At the r2SCAN on r2SCAN+rVV10 geometries level, an N atom (bonded to 4 Mo of the surface) of adsorbed atomic N on half-monolayer (2×1) phase of O in triply coordinated sites on Mo(110) (at a coverage of 0.89/nm²) shows a Bader charge of N (ground state) of -1.31 e, a Bader charge of N (with the core hole, counting its charge) of -1.21 e and an adsorbate's gain of Bader electrons with the core hole (which overstates the charge transfer) of 0.90. According to r2SCAN on r2SCAN+rVV10 geometries, an N atom (bonded to H and 2 C, and to Al of the surface) of intact adsorbed HNEt2 on amorphous Al$_2$O$_3$ surface with OH at an areal density of 7.2 nm⁻² (at a coverage of 0.90/nm²) (remark: one small patch, and a learned potential made the glass; the surface is metastable, as it has a lower form) has a Bader charge of N (ground state) of -1.25 e, a Bader charge of N (with the core hole, counting its charge) of -1.23 e and an adsorbate's gain of Bader electrons with the core hole (which overstates the charge transfer) of 0.11. According to r2SCAN on r2SCAN+rVV10 geometries, an N atom (in C6H15InN; bonded to 3 C and In) of reacted (3-dimethylaminopropyl)dimethylindium (split into C6H15InN (on O) and CH3 (on In)) on bare a-InGaZnO$_4$ (at a coverage of 0.86/nm²) (remark: one small patch, and a learned potential made the glass; other products may be lower) has a Bader charge of N (ground state) of -1.17 e, a Bader charge of N (with the core hole, counting its charge) of -1.16 e and an adsorbate's gain of Bader electrons with the core hole (which overstates the charge transfer) of 0.10. At the r2SCAN on r2SCAN+rVV10 geometries level, an N atom (in C16H42N4Zr; bonded to 2 C and Zr; one of 2 alike) of reacted Zr(NEt2)4 (turned into C16H42N4Zr (with H2 from the slab, on O)) on α-cristobalite SiO$_2$(101) surface with 4.9 single silanol groups per nm² (at a coverage of 0.61/nm²) (remark: other products may be lower) shows a Bader charge of N (ground state) of -1.29 e, a Bader charge of N (with the core hole, counting its charge) of -1.20 e and an adsorbate's gain of Bader electrons with the core hole (which overstates the charge transfer) of 0.10. At the DFT-r2SCAN level, N on O's site next to interstitial H in anatase TiO2 (I41/amd) (charge 0, atom: N with 1 H at 1.03 Å, 3 Ti at 2.00 to 2.05 Å and 2 O at 2.53 Å, part of the defect) shows a Bader charge of N (ground state) of -1.44 e. At the r2SCAN on r2SCAN+rVV10 geometries level, an N atom (in C6H18HfN3; bonded to 2 C and Hf) of the adsorbed product of the step Hf(NMe2)4 → Hf(NMe2)3* + NMe2* on clean monoclinic ZrO$_2$($\bar{1}$11) surface (at a coverage of 0.75/nm²) (remark: the product may have lower forms) shows a Bader charge of N (ground state) of -1.30 e, a Bader charge of N (with the core hole, counting its charge) of -1.20 e and an adsorbate's gain of Bader electrons with the core hole (which overstates the charge transfer) of 0.24. At the DFT-r2SCAN level, Al on Si's site next to C on N's site in beta-Si3N4 (P63/m) (charge 0, on the N site with 3 Si at 1.73 Å) shows a Bader charge of N (one atom 3.7 Å from the defect's centre) of -2.32 e. According to DFT-r2SCAN, O on N's site in wurtzite AlN (P63mc) (charge -1, atom: N with 4 Al at 1.83 to 1.91 Å, 4.2 Å from the defect) has a Bader charge of N (ground state) of -2.45 e and a change in the Bader charge of N (from the perfect crystal) of -0.05 e. At the r2SCAN on r2SCAN+rVV10 geometries level, an N atom (in C6H17N3Si; bonded to 2 C and Si) of reacted SiH(NMe2)3 (split into C6H18N3Si (on W) and H (on W)) on clean W(110) surface (at a coverage of 0.88/nm²) (remark: other products may be lower; the hole is probably overscreened in this small cell) shows a Bader charge of N (with the core hole, counting its charge) of -1.32 e and an adsorbate's gain of Bader electrons with the core hole (which overstates the charge transfer) of 0.62. At the r2SCAN on r2SCAN+rVV10 geometries level, an N atom (bonded to 2 H and C, and to Ru of the surface) of intact adsorbed aniline on bare RuAl(110) surface (at a coverage of 1.00/nm²) shows a Bader charge of N (ground state) of -1.21 e, a Bader charge of N (with the core hole, counting its charge) of -1.28 e and an adsorbate's gain of Bader electrons with the core hole (which overstates the charge transfer) of 0.63. At the DFT-r2SCAN level, O on N's site next to a vacancy of B in BN (F-43m) (charge -2, atom: N with 3 B at 1.46 to 1.47 Å, 1.7 Å from the defect) shows a Bader charge of N (ground state) of -2.20 e and a change in the Bader charge of N (from the perfect crystal) of -0.01 e. At the r2SCAN on r2SCAN+rVV10 geometries level, a surface N atom (bonded to 5 Ti, and to Hf of the adsorbate; 0.1 Å above the adsorbate-free surface's top heavy atom) beside the adsorbed product of the step Hf(NMe2)4 → Hf(NMe2)3* + NMe2* on bare TiN(100) (coverage 0.86 per nm²) (remark: the program warned about the relaxation's electronic state; the product may have lower forms) shows a Bader charge of N (ground state) of -1.90 e and a Bader charge of N (with the core hole, counting its charge) of -1.57 e. At the r2SCAN on r2SCAN+rVV10 geometries level, an N atom (in C6H18N3Si; bonded to 2 C and Si, and to Ru of the surface; one of 2 alike) of reacted SiH(NMe2)3 (split into C6H18N3Si (on Ru) and H (on Ru)) on clean Ru(0001) surface (at a coverage of 0.99/nm²) (remark: other products may be lower) shows a Bader charge of N (ground state) of -1.41 e, a Bader charge of N (with the core hole, counting its charge) of -1.29 e and an adsorbate's gain of Bader electrons with the core hole (which overstates the charge transfer) of 0.66. At the DFT-r2SCAN level, the As$_\text{N}$-H$_\text{i}$ associate in alpha-GaN (charge -1, atom: N with 4 Ga at 1.91 to 1.99 Å, 2.4 Å from the defect) shows a Bader charge of N (ground state) of -1.62 e and a change in the Bader charge of N (from the perfect crystal) of -0.01 e. At the r2SCAN on r2SCAN+rVV10 geometries level, an N atom (bonded to 3 F) of gaseous nitrogen trifluoride (NF3) (isolated-molecule calculation) shows a Bader charge of N (ground state) of 0.90 e and a Bader charge of N (with the core hole, counting its charge) of 0.66 e. According to r2SCAN on r2SCAN+rVV10 geometries, an N atom (in C8H21N2Si; bonded to H, C and Si, and to Ti of the surface; one of 2 alike) of reacted SiH2(NHtBu)2 (split into C8H21N2Si (on Si and Ti) and H (on Si)) on clean (001)-oriented C54 TiSi$_2$ surface (at a coverage of 0.64/nm²) (remark: the thin slab distorts; the surface is metastable, as it has a lower form; other products may be lower) has a Bader charge of N (ground state) of -1.56 e, a Bader charge of N (with the core hole, counting its charge) of -1.41 e and an adsorbate's gain of Bader electrons with the core hole (which overstates the charge transfer) of 0.73. According to DFT-r2SCAN, N$_\text{i}$ in monoclinic ordered Hf$_{0.5}$Zr$_{0.5}$O$_2$ (Pc) (polar orthorhombic phase, Hf and Zr in alternate (001) planes, charge -3, on the O site with 2 Zr at 2.04 to 2.16 Å and 1 Hf at 2.13 Å, atom: N with 2 Hf at 2.07 to 2.14 Å, 2 Zr at 2.10 to 2.24 Å and 4 O at 2.32 to 2.53 Å, part of the defect) (remark: metastable, as the same atoms form a lower defect) has a Bader charge of N (ground state) of -1.60 e. At the DFT-r2SCAN level, the N$_\text{O}$-Ga$_\text{i}$ associate in beta-Ga$_2$O$_3$ (charge +2, on the Ga site with 4 O at 1.84 to 1.87 Å and the O site with 3 Ga at 1.84 to 1.94 Å, atom: N with 4 Ga at 1.81 to 1.98 Å, part of the defect) shows a Bader charge of N (ground state) of -1.56 e. According to DFT-r2SCAN, a vacancy of O next to a vacancy of O in Si2N2O (Cmc21) (charge -2) (remark: the vacancy's electrons may be shared out unevenly) has a Bader charge of N (one atom 2.6 Å from the defect's centre) of -2.32 e, a Bader charge of N (one atom 2.7 Å from the defect's centre) of -2.32 e, a Bader charge of N (mean over 2 atoms 3.1 Å from the defect's centre) of -2.30 e, a Bader charge of N (mean over 2 atoms 3.5 Å from the defect's centre) of -2.29 e, a Bader charge of N (mean over 2 atoms 3.7 Å from the defect's centre) of -2.30 e and a Bader charge of Si (one atom 3.8 Å from the defect's centre) of 3.12 e. According to r2SCAN on r2SCAN+rVV10 geometries, an N atom (bonded to 2 C and Hf; one of 2 alike) of intact adsorbed Hf(NEtMe)4 on clean monoclinic HfO$_2$($\bar{1}$11) surface (at a coverage of 0.76/nm²) has a Bader charge of N (ground state) of -1.27 e, a Bader charge of N (with the core hole, counting its charge) of -1.20 e, an adsorbate's gain of Bader electrons with the core hole (which overstates the charge transfer) of 0.18 and a range of the initial-state N 1s shifts over the like atoms (highest less lowest) of 0.35 eV. At the r2SCAN on r2SCAN+rVV10 geometries level, an N atom (bonded to 2 C and Sn, and to Ir of the surface; one of 2 alike) of intact adsorbed Sn(NMe2)4 on clean Ir(111) surface (at a coverage of 0.98/nm²) (remark: partly dissociated, with a bond stretched by over 18%; at best metastable, as a reacted form is lower) shows a Bader charge of N (ground state) of -1.13 e, a Bader charge of N (with the core hole, counting its charge) of -1.14 e and an adsorbate's gain of Bader electrons with the core hole (which overstates the charge transfer) of 0.76. At the r2SCAN on r2SCAN+rVV10 geometries level, an N atom (bonded to H and 2 C) of gaseous N,N'-diisopropyl-N'',N''-dimethylguanidine (Hguan) (isolated-molecule calculation) shows a Bader charge of N (ground state) of -1.23 e and a Bader charge of N (with the core hole, counting its charge) of -1.18 e. According to DFT-r2SCAN, the N$_\text{O}$-W$_\text{In}$ associate in bixbyite In$_2$O$_3$ (Ia$\bar{3}$) (charge +2, on the In site with 6 O at 2.13 to 2.23 Å, atom: N with 1 W at 1.80 Å and 3 In at 2.32 to 2.39 Å, part of the defect) has a Bader charge of N (ground state) of -1.34 e.